Computed values

half-Heusler GdPdSb / hybrid DFT (HSE06) / lowest Γ-point phonon frequency excluding acoustic modes (imaginary reported as negative) 139.2 cm⁻¹
MgRhCu₂ (I4̄m2, No. 119) / DFT-PBEsol / lowest Γ-point phonon frequency excluding acoustic modes (imaginary reported as negative) 153.7 cm⁻¹ / basal-plane resistivity due to electron-phonon scattering at 300 K 8.561 μΩ cm / ρ_c (phonon-limited, 300 K) 7.043 μΩ cm / e-ph coupling constant 0.179 / electronic MFP λ_e (T = 300 K) 13.84 nm
Fe₃Cu₃Sb₂As (P6̄, No. 174) / PET-OMat-S (machine-learned potential) (remark: not the ground state) / lowest Γ-point phonon frequency excluding acoustic modes (imaginary reported as negative) -54.99 cm⁻¹
La₂Pt₃Si (Pmm2, No. 25) / DFT-PBEsol / lowest Γ-point phonon frequency excluding acoustic modes (imaginary reported as negative) 59.41 cm⁻¹ / e-ph coupling constant 0.614 / electronic MFP λ_e (T = 300 K) 3.784 nm
YTa₂Rh₃ (P4/mmm, No. 123) / PET-OMat-S (machine-learned potential) / lowest Γ-point phonon frequency excluding acoustic modes (imaginary reported as negative) 50.09 cm⁻¹
Co3Si (P63/mmc), +2.4% uniaxial strain along [0001], other dimensions held / DFT (r2SCAN) / lowest Γ-point phonon frequency excluding acoustic modes (imaginary reported as negative) 52.66 cm⁻¹
PtNiGeSi (Pmm2, No. 25), at 5 GPa / DFT (r2SCAN) / lowest Γ-point phonon frequency excluding acoustic modes (imaginary reported as negative) 131.8 cm⁻¹
Th3P4-type Hf₃N₄, -3% uniaxial strain along [110] / PET-MAD-S 1.6 (machine-learned potential) / lowest Γ-point phonon frequency excluding acoustic modes (imaginary reported as negative) 83.90 cm⁻¹
GeH3Cl (Cmc21), at 3 GPa / rVV10 / lowest Γ-point phonon frequency excluding acoustic modes (imaginary reported as negative) 60.91 cm⁻¹
Sc₂GeSe₄ (C2/m, No. 12) / DFT-PBEsol / lowest Γ-point phonon frequency excluding acoustic modes (imaginary reported as negative) 67.56 cm⁻¹
SrAg5 (P6/mmm), -3% biaxial strain in the (11-20) plane / hybrid DFT (HSE06) / lowest Γ-point phonon frequency excluding acoustic modes (imaginary reported as negative) 51.00 cm⁻¹
Hf₄SSe₇ (P3m1, No. 156) / r2SCAN+D3(BJ) / lowest Γ-point phonon frequency excluding acoustic modes (imaginary reported as negative) 14.39 cm⁻¹